chromium silicide CrSi2 in I4/mmm by r²SCAN+rVV10 => W_adh with GaN(10−10) (DFT, r²SCAN+rVV10) 2.78 J/m2